At the r2SCAN level, a neutral bismuth vacancy in FeBiO$_4$ in Cmmm, No. 65 (24-atom cell) shows an average outward relaxation of the first-neighbor shell around the defect of 0.169 Å and a max. displacement of host atoms of 0.235 Å.
According to HSE06, a neutral hydrogen vacancy (site 2 of 2) in CaH$_2$CdO$_2$Cl$_2$ in P3m1, No. 156 (32-atom cell) has an average outward relaxation of the first-neighbor shell around the defect of 0.123 Å and a max. displacement of host atoms of 0.123 Å.
According to HSE06, a neutral selenium vacancy (next to 2 Sr and 3 Y) in SrYAgSe$_3$ in C2/m, No. 12 (36-atom cell) has an average outward relaxation of the first-neighbor shell around the defect of 0.068 Å and a max. displacement of host atoms of 2.083 Å.
At the r²SCAN+D3(BJ) level, a neutral selenium vacancy (site 7 of 7) in ordered HfSe$_{1.75}$Te$_{0.25}$ in P3m1, No. 156 (36-atom cell) shows an average outward relaxation of the first-neighbor shell around the defect of 0.341 Å and a max. displacement of host atoms of 0.364 Å.
According to r²SCAN+rVV10, a neutral W vacancy (site 1 of 2) in W2TiMoTe8 in Pmm2 (24-atom cell) has an average outward relaxation of the first-neighbor shell around the defect of -0.046 Å and a max. displacement of host atoms of 0.125 Å.
At the r2SCAN level, a neutral Sb-on-As antisite (site 2 of 3) in GaAlAsSb in P1 (36-atom cell) shows an average outward relaxation of the first-neighbor shell around the defect of 0.145 Å and a max. displacement of host atoms of 0.167 Å.
According to r2SCAN, a neutral molybdenum-on-titanium antisite in TiMoSn in I4/mmm, No. 139 (30-atom cell) has an average outward relaxation of the first-neighbor shell around the defect of -0.009 Å and a max. displacement of host atoms of 0.028 Å.
According to r2SCAN, a neutral niobium-on-gold antisite in Nb$_2$VAu$_2$ in I4/mmm, No. 139 (25-atom cell) has an average outward relaxation of the first-neighbor shell around the defect of -0.002 Å and a max. displacement of host atoms of 0.086 Å.
According to PBEsol, a neutral magnesium vacancy in MgScRh$_4$ in F$\bar{4}$3m, No. 216 (24-atom cell) has an average outward relaxation of the first-neighbor shell around the defect of -0.029 Å and a max. displacement of host atoms of 0.213 Å.
At the r2SCAN level, a neutral niobium vacancy in ordered Ta$_{0.5}$Nb$_{0.5}$C in R3m, No. 160 (28-atom cell) shows an average outward relaxation of the first-neighbor shell around the defect of 0.076 Å and a max. displacement of host atoms of 0.309 Å.
At the r2SCAN level, a neutral S-on-Te antisite in Sc2TeS in R3m (28-atom cell) shows an average outward relaxation of the first-neighbor shell around the defect of -0.130 Å and a max. displacement of host atoms of 0.161 Å.
According to r2SCAN, a neutral platinum vacancy in CaCuPtO$_4$ in Imma, No. 74 (28-atom cell) has an average outward relaxation of the first-neighbor shell around the defect of 0.421 Å and a max. displacement of host atoms of 0.921 Å.
At the PBEsol level, a neutral oxygen vacancy in MgNiO$_3$ in R$\bar{3}$, No. 148 (40-atom cell) shows an average outward relaxation of the first-neighbor shell around the defect of 0.076 Å and a max. displacement of host atoms of 0.203 Å.
At the r2SCAN level, a neutral Hf-on-Ta antisite (site 2 of 3) in HfTa5C6 in P4/mmm (48-atom cell) shows an average outward relaxation of the first-neighbor shell around the defect of 0.025 Å and a max. displacement of host atoms of 0.031 Å.
According to r2SCAN, a neutral scandium vacancy in ordered ScGa$_{2.5}$Al$_{0.5}$ in Pbam, No. 55 (32-atom cell) has an average outward relaxation of the first-neighbor shell around the defect of -0.108 Å and a max. displacement of host atoms of 0.124 Å.
At the r2SCAN level, a neutral lead vacancy (next to 4 S and 2 Se) in ordered PbS$_{0.75}$Se$_{0.25}$ in P$\bar{1}$, No. 2 (32-atom cell) shows an average outward relaxation of the first-neighbor shell around the defect of 0.127 Å and a max. displacement of host atoms of 0.219 Å.
According to HSE06, a neutral silicon-on-titanium antisite in TiSi$_4$C$_5$ in Imm2, No. 44 (50-atom cell) has an average outward relaxation of the first-neighbor shell around the defect of -0.105 Å and a max. displacement of host atoms of 0.122 Å.
According to r2SCAN, a neutral lanthanum-on-sodium antisite (site 1 of 2) in KNa$_2$LaCl$_6$ in R3, No. 146 (30-atom cell) has an average outward relaxation of the first-neighbor shell around the defect of 0.068 Å and a max. displacement of host atoms of 0.418 Å.
At the r2SCAN level, a neutral copper vacancy (site 2 of 2) in Cu$_3$SbSe$_4$ in Pmn2$_1$, No. 31 (32-atom cell) shows an average outward relaxation of the first-neighbor shell around the defect of -0.067 Å and a max. displacement of host atoms of 0.118 Å.
According to PBEsol, a neutral nitrogen vacancy (site 4 of 4) in ordered YIn$_{0.5}$Al$_{0.5}$N$_2$ in Pm, No. 6 (32-atom cell) has an average outward relaxation of the first-neighbor shell around the defect of -0.076 Å and a max. displacement of host atoms of 0.170 Å.
According to r2SCAN, a neutral indium vacancy (site 2 of 3) in Sc$_2$RhIn$_8$ in P4/mmm, No. 123 (33-atom cell) has an average outward relaxation of the first-neighbor shell around the defect of -0.068 Å and a max. displacement of host atoms of 0.135 Å.
According to r2SCAN, a neutral oxygen vacancy (next to 1 Ru and 1 Ti) in Ba$_2$TiRuO$_6$ in P4/mmm, No. 123 (40-atom cell) has an average outward relaxation of the first-neighbor shell around the defect of 0.028 Å and a max. displacement of host atoms of 0.210 Å.
According to PBEsol, a neutral indium vacancy (site 3 of 3) in In$_3$Ga$_2$AlP$_6$ in Pm, No. 6 (24-atom cell) has an average outward relaxation of the first-neighbor shell around the defect of -0.293 Å and a max. displacement of host atoms of 0.439 Å.
At the r2SCAN level, a neutral platinum-on-silicon antisite (next to 2 Pt and 1 Si) in La$_3$Pt$_2$Si$_4$ in C2/m, No. 12 (27-atom cell) shows an average outward relaxation of the first-neighbor shell around the defect of 0.162 Å and a max. displacement of host atoms of 0.169 Å.
At the r2SCAN level, a neutral barium vacancy (site 1 of 2) in Ba$_3$Sc$_2$HfO$_9$ in P$\bar{3}$m1, No. 164 (30-atom cell) shows an average outward relaxation of the first-neighbor shell around the defect of 0.050 Å and a max. displacement of host atoms of 0.118 Å.
According to r2SCAN, a neutral rhodium vacancy in KSrRhH$_6$ in F$\bar{4}$3m, No. 216 (36-atom cell) (remark: doubtful: the result may have an error that comes from the set-up or the analysis) has an average outward relaxation of the first-neighbor shell around the defect of -0.670 Å.
According to r2SCAN, a neutral aluminum vacancy (site 2 of 2) in ScZr$_{12}$Al$_3$ in P4/mmm, No. 123 (32-atom cell) has an average outward relaxation of the first-neighbor shell around the defect of 0.009 Å and a max. displacement of host atoms of 0.046 Å.
According to r2SCAN, a neutral Mo vacancy (next to 8 W) in W2Mo5 in I4/mmm (35-atom cell) has an average outward relaxation of the first-neighbor shell around the defect of -0.025 Å and a max. displacement of host atoms of 0.026 Å.
According to r2SCAN, a neutral nitrogen vacancy (site 1 of 6) in YSc$_4$InN$_6$ in P3m1, No. 156 (36-atom cell) has an average outward relaxation of the first-neighbor shell around the defect of 0.113 Å and a max. displacement of host atoms of 0.118 Å.
According to r2SCAN, a neutral ruthenium-on-titanium antisite (8-fold site) in Ti$_3$TaRu$_2$ in P4/mmm, No. 123 (24-atom cell) has an average outward relaxation of the first-neighbor shell around the defect of 0.029 Å and a max. displacement of host atoms of 0.050 Å.
At the PBEsol level, a neutral gadolinium vacancy (20-fold site) in GdCo$_4$B in P6/mmm, No. 191 (36-atom cell) shows an average outward relaxation of the first-neighbor shell around the defect of -0.082 Å and a max. displacement of host atoms of 0.366 Å.
According to r2SCAN, a neutral germanium vacancy (10-fold site) in Ni$_7$Ge$_4$ in P$\bar{6}$m2, No. 187 (33-atom cell) has an average outward relaxation of the first-neighbor shell around the defect of -0.075 Å and a max. displacement of host atoms of 1.134 Å.